Simulation summary

Crystal	Symmetry	Method	Result
ScPtSi2	Cmcm	r2SCAN meta-GGA	interband ε2 (3 eV) 15; interband ε2 (5 eV) 7.6
Ag5SeF2	Cm	r2SCAN meta-GGA	mean Bader basin volume (Ag) 17.5 Å³; mean Bader basin volume (Se) 23.0 Å³; mean Bader basin volume (F) 12.4 Å³
Dy3Si2O6Cl5	C2/m	r2SCAN meta-GGA	electrons per atom (filled shells, Cl 3p) 5.5; band centre from the valence band top (filled shells, Cl 3p) -1.18 eV
InAuPdNi	F-43m, No. 216	r2SCAN meta-GGA	absorption of a small sphere in water (400 to 700 nm) 23 μm²/μm³; absorption of a small sphere in water (700 to 1350 nm) 6.6 μm²/μm³
Nb3TeI3Cl4	P3m1, No. 156	r2SCAN+rVV10	mean electron mass 2.30 m_e
BiSr2SbO6	C2/m, No. 12	r2SCAN shifted to the HSE06 gap+SOC	onset of direct absorption at 1 per μm 3.74 eV; computed onset above band gap 0.85 eV; onset of direct absorption at 10 per μm 3.77 eV; direct absorption at 589 nm 0.00 per μm; efficiency of an ideal solar cell 0.5 μm thick by direct absorption 0.3 %
La2Zn3Si	Fmmm	r2SCAN meta-GGA	log moment slope with log volume 1.96; hydrostatic bulk modulus 66.0 GPa
Zn4Au3Co	P4/mmm, No. 123	r2SCAN meta-GGA	mean Bader charge (Co) -0.03 e; mean Bader charge (Au) -0.62 e; mean Bader charge (Zn) 0.48 e
Al5PtNiLa	Imm2, No. 44	r2SCAN meta-GGA	absorption of a small sphere in water (400 to 700 nm) 14 μm²/μm³; absorption of a small sphere in water (700 to 1350 nm) 5.9 μm²/μm³
USc3Rb3S8	R-3m, No. 166	r2SCAN+rVV10	hole mass (in the ab plane) 11 m_e
Ag5SeF4	I4/m, No. 87	r2SCAN meta-GGA	width of hyperbolic range 0.22 eV; mean interband ε2 from 800 to 2500 nm 4.1
BaH2Cl4	Fddd, No. 70	r2SCAN+rVV10	electron density of states mass 1.3 m_e; effective density of conduction states at 300 K 3.7e+19 per cm³; distance to the next conduction band 0.00 eV; hole mass 3.4 m_e; hole density of states mass 4.1 m_e; effective density of valence states at 300 K 2e+20 per cm³